DFT results

Within r2SCAN, LiNi₆Si₄ (P6̄m2) is found to have a total magnetic moment per atom of 0.0 Bohr magnetons per atom. Within r²SCAN+U+rVV10, β-FeMoO₄ is found to have a total magnetic moment per atom of 0.0 Bohr magnetons per atom. Cr3Si-type Ti₃Pt was studied in r²SCAN+rVV10 (remark: the magnetic order is undecided), where its total magnetic moment per atom equals 0.1 Bohr magnetons per atom. Rb₂SnO₂ (P2₁2₁2₁) was studied in r2SCAN, where its total magnetic moment per atom equals 0.0 Bohr magnetons per atom. Dy₃Cu₃Sb₄ (I4̄3d) was studied in r2SCAN (remark: 4f moments left out), where its total magnetic moment per atom equals 0.0 Bohr magnetons per atom. Within r²SCAN+U, MgNi₉O₁₀ (P1̄) (remark: the magnetic order is undecided) is found to have a total magnetic moment per atom of 0.1 Bohr magnetons per atom. ScIr₃B (Pm3̄m) was studied in r2SCAN, where its total magnetic moment per atom equals 0.0 Bohr magnetons per atom. Within r2SCAN, Nd₃Cu₄Sn₂Ge₂ (Immm) (remark: 4f moments left out) is found to have a total magnetic moment per atom of 0.0 Bohr magnetons per atom. Within r2SCAN, La5Te7 (C2/m) is found to have a total magnetic moment per atom of 0.0 Bohr magnetons per atom. V₃Re (Fm3̄m) was studied in r2SCAN (remark: the magnetic order is undecided), where its total magnetic moment per atom equals 0.1 Bohr magnetons per atom. Within HSEsol, Ga₂AlAsSe₃ (P1) is found to have a total magnetic moment per atom of 0.0 Bohr magnetons per atom. NaGaS₂ (I4̄2d) was studied in r²SCAN+rVV10, where its total magnetic moment per atom equals 0.0 Bohr magnetons per atom. Within HSE06, KNaTeO₃ (P3̄) is found to have a total magnetic moment per atom of 0.0 Bohr magnetons per atom. Within r2SCAN, RbMnO₂ (P1̄) is found to have a total magnetic moment per atom of 0.0 Bohr magnetons per atom. Within r2SCAN, ZrNiSi (Pnma) is found to have a total magnetic moment per atom of 0.0 Bohr magnetons per atom. Li4Lu2O5 (Cmmm) was studied in r2SCAN, where its total magnetic moment per atom equals 0.0 Bohr magnetons per atom.